tetragonal copper germanide Cu₂Ge (No. 129); WC; density of states within about 0.4 eV of the Fermi level: 0.323 states/eV per atom
Zn2In4Se7S (Pm); MACE-MPA-0+D3(BJ) (machine-learned potential); formation energy: -0.54 eV per atom
rhombohedral yttrium cobalt iodide Y₇CoI₁₂ (No. 148); r2SCANh; theoretical widest gap near the Fermi level: 1.494 eV; theoretical gap between filled and empty levels: 0.887 eV
(110)-oriented antifluorite Rb₂O surface, 19.0 Å film; HSE06; ionization potential: 2.72 eV